1. an O vacancy near the interface of amorphous HfO2 on amorphous InGaZnO4, 5.2 Å into the amorphous InGaZnO4 from interface 2, at a site bonded to 1 Ga + 2 In: HSE06 (remark: one site in one model; this method missed its lab check) isotropic In-115 hyperfine coupling of the atom with the most spin (charge state +1) 5339.9 MHz
2. O vacancy with added H and F near the a-Al2O3/a-InGaZnO4 interface, 0.4 Å from interface 2 on the amorphous Al2O3 side: HSE06 (remark: one site in one model; this method missed its lab check) isotropic In-115 hyperfine coupling of the atom with the most spin (charge state +1) 6014.7 MHz
3. O vacancy with 2 added H atoms near the amorphous Al2O3/amorphous InGa3Zn2O8 interface, 4.9 Å from interface 1 on the amorphous InGa3Zn2O8 side: HSE06 (remark: one site in one model; the passivant doesn't stay bonded at the defect; this method missed its lab check) isotropic In-115 hyperfine coupling of the atom with the most spin (charge state +3) 4293.8 MHz